Formula  Theory  Remark  Result
one Ag atom on a free-standing 1H-WSe$_{2}$ sheet with an isolated W vacancy  r2SCAN+rVV10  not checked against measurements; leaving the opening costs more  E$_{a}$ for penetration of the sheet from above, from the landing site 0.04 eV; penetration barrier from below, relative to the landing site 0.04 eV
Ga single atom on pristine 1H-phase MoTe$_{2}$ monolayer, free-standing  r2SCAN+rVV10  not checked against measurements  energy barrier for passing through the monolayer from the landing site 2.08 eV
single Al atom on unsupported monolayer hexagonal BN with one B vacancy at 6% equibiaxial tensile strain  r2SCAN+rVV10  not checked against measurements; the atom falls into the opening, which then holds it; leaving the opening costs more  energy barrier for passing through the monolayer from the landing site 0.00 eV
one Rh adatom on free-standing monolayer 1H-MoS$_{2}$ with three vacant S columns around one ring  RPBE on r2SCAN+rVV10 geometries  not checked against measurements; assumes that the spin changes freely; leaving the opening costs more  energy barrier for passing through the monolayer from the landing site 1.29 eV
one Sn atom on defect-free freestanding single-layer 1T-TiS$_{2}$  RPBE on r2SCAN+rVV10 geometries  not checked against measurements  energy barrier for passing through the monolayer from the landing site 4.08 eV
one Ti atom on free-standing pristine monolayer h-BN  HSE06+rVV10 on r2SCAN+rVV10 geometries  not checked against measurements; assumes that the spin changes freely  energy barrier for passing through the monolayer from the landing site 5.10 eV
one Ta atom on free-standing monolayer 1T-ZrS2 with two S vacancies, one in each face and as close as they can be  RPBE on r2SCAN+rVV10 geometries  not checked against measurements; the empty opening is metastable; a trap on the path costs more to leave  energy barrier for passing through the monolayer from the landing site 1.22 eV
single Sb atom on free-standing ML 1T-ZrS$_{2}$ with a top-bottom S vacancy pair at the shortest possible separation  r2SCAN+rVV10  not checked against measurements; may not be converged; the empty opening is metastable; leaving the opening costs more  energy barrier for passing through the monolayer from the landing site 1.90 eV
single Nb atom on suspended single-layer GaS with one V_S in the top face  rev-vdW-DF2 on r2SCAN+rVV10 geometries  not checked against measurements; the atom pulls one of the sheet's from its place; a trap on the path costs more to leave; from below, a trap on the path costs more to leave; leaving the opening costs more  E$_{a}$ for penetration of the sheet from above, from the landing site 1.45 eV; penetration barrier from below, relative to the landing site 1.18 eV
one Fe atom on free-standing monolayer 1T-TiS2 with two S vacancies, one in each face and as close as they can be  HSE06+rVV10 on r2SCAN+rVV10 geometries  not checked against measurements; the empty opening is metastable; a trap on the path costs more to leave  energy barrier for passing through the monolayer from the landing site 0.95 eV
Na single atom on pristine 1H-phase MoTe$_{2}$ monolayer, free-standing  RPBE on r2SCAN+rVV10 geometries  not checked against measurements  energy barrier for passing through the monolayer from the landing site 3.51 eV
lone Y atom on free-standing graphene with a V3 trivacancy  RPBE on r2SCAN+rVV10 geometries  not checked against measurements; leaving the opening costs more  energy barrier for passing through the monolayer from the landing site 0.74 eV
one Ni atom on a free-standing 1H-MoTe$_{2}$ sheet with an isolated Mo vacancy  RPBE on r2SCAN+rVV10 geometries  not checked against measurements; a trap on the path costs more to leave; assumes that the spin changes freely; this method shows no barrier at that structure  energy barrier for passing through the monolayer from the landing site -0.01 eV
single Zn atom on free-standing ML 1T-PtS$_{2}$ with a top-bottom S vacancy pair at the shortest possible separation  RPBE on r2SCAN+rVV10 geometries  not checked against measurements; the empty opening is metastable; a trap on the path costs more to leave  energy barrier for passing through the monolayer from the landing site 1.07 eV
single K atom on suspended single-layer GaS with one V_S in the top face  HSE06+rVV10 on r2SCAN+rVV10 geometries  not checked against measurements; may not be converged  E$_{a}$ for penetration of the sheet from above, from the landing site 3.64 eV; penetration barrier from below, relative to the landing site 3.71 eV
single Na atom on freestanding monolayer 1H-MoSe$_{2}$ with one Mo and three adjacent Se atoms removed from the upper face  HSE06+rVV10 on r2SCAN+rVV10 geometries  not checked against measurements  E$_{a}$ for penetration of the sheet from above, from the landing site 1.02 eV; penetration barrier from below, relative to the landing site 0.99 eV
single Ir atom on freestanding monolayer h-BN with one B vacancy  r2SCAN+rVV10  not checked against measurements; leaving the opening costs more  energy barrier for passing through the monolayer from the landing site 2.18 eV
one Pd atom on free-standing monolayer h-BN with a single B vacancy whose 3 rim atoms are replaced by O  r2SCAN+rVV10  not checked against measurements  energy barrier for passing through the monolayer from the landing site 2.41 eV
one Au atom on free-standing monolayer 1H-TaS2 with O in place of one S of the upper face  rev-vdW-DF2  not checked against measurements  E$_{a}$ for penetration of the sheet from above, from the landing site 2.85 eV; penetration barrier from below, relative to the landing site 2.94 eV
one Mo atom on an ideal, vacancy-free hexagonal bilayer SiO$_{2}$ film (free-standing)  HSE06+rVV10 on r2SCAN+rVV10 geometries  not checked against measurements  energy barrier for passing through the monolayer from the landing site 1.19 eV
one Ru atom on free-standing monolayer 1H-WS2 with O in place of one S of the upper face  RPBE on r2SCAN+rVV10 geometries  not checked against measurements; assumes that the spin changes freely  E$_{a}$ for penetration of the sheet from above, from the landing site 3.74 eV; penetration barrier from below, relative to the landing site 4.21 eV
one Cs atom on free-standing monolayer 1H-WSe2 with one W vacancy  r2SCAN+rVV10  not checked against measurements  E$_{a}$ for penetration of the sheet from above, from the landing site 5.08 eV; penetration barrier from below, relative to the landing site 5.08 eV
one Ni adatom on free-standing monolayer 1H-MoS$_{2}$ with two S vacancies, one per face at the closest possible separation, under 2% biaxial tensile strain  RPBE on r2SCAN+rVV10 geometries  not checked against measurements; the top is a crossing of two electronic states  energy barrier for passing through the monolayer from the landing site 1.57 eV
one W atom on free-standing graphene bearing a double vacancy with 4 rim substitutions alternating between N and O  r2SCAN+rVV10  not checked against measurements; a trap on the path costs more to leave; assumes that the spin changes freely; leaving the opening costs more  energy barrier for passing through the monolayer from the landing site 2.32 eV
one W atom on suspended single-layer 1H-MoS$_{2}$ with a pair of neighbouring V_S in the upper face  HSE06+rVV10 on r2SCAN+rVV10 geometries  not checked against measurements; from below, a trap on the path costs more to leave; assumes that the spin changes freely; leaving the opening costs more  E$_{a}$ for penetration of the sheet from above, from the landing site 3.04 eV; penetration barrier from below, relative to the landing site 0.05 eV
one Co atom on free-standing monolayer h-BN with a 21.8° tilt boundary of pentagons and heptagons, with N-N bonds  rev-vdW-DF2 on r2SCAN+rVV10 geometries  not checked against measurements; the highest hop lies on one face, not in the crossing  E$_{a}$ for penetration of the sheet from above, from the landing site 1.01 eV; penetration barrier from below, relative to the landing site 2.25 eV
one Ga atom on free-standing graphene with a hexavacancy (one ring removed)  r2SCAN+rVV10  not checked against measurements; the atom falls into the opening, which then holds it; leaving the opening costs more  energy barrier for passing through the monolayer from the landing site 0.00 eV
one Ca atom on free-standing monolayer 1H-TaS2 with one S vacancy in the upper face  rev-vdW-DF2  not checked against measurements  E$_{a}$ for penetration of the sheet from above, from the landing site 4.27 eV; penetration barrier from below, relative to the landing site 4.27 eV
one Na atom on substrate-free graphene with a V$_{6}$ hole (one C6 ring removed) and one H attached to each of its 6 rim atoms  HSE06+rVV10 on r2SCAN+rVV10 geometries  not checked against measurements  energy barrier for passing through the monolayer from the landing site 1.21 eV
Pt adatom on free-standing graphene with a 21.8° tilt grain boundary of pentagon-heptagon pairs  HSE06+rVV10 on r2SCAN+rVV10 geometries  not checked against measurements; assumes that the spin changes freely  energy barrier for passing through the monolayer from the landing site 5.63 eV
one Cr atom on free-standing monolayer 1H-MoTe2 with O in place of one Te of the upper face  rev-vdW-DF2 on r2SCAN+rVV10 geometries  not checked against measurements; a trap on the path costs more to leave; assumes that the spin changes freely  E$_{a}$ for penetration of the sheet from above, from the landing site 1.10 eV; penetration barrier from below, relative to the landing site 0.68 eV
one Bi atom on free-standing monolayer 1H-TaS2 with one Ta vacancy  RPBE on rev-vdW-DF2 geometries  not checked against measurements; leaving the opening costs more  energy barrier for passing through the monolayer from the landing site 1.26 eV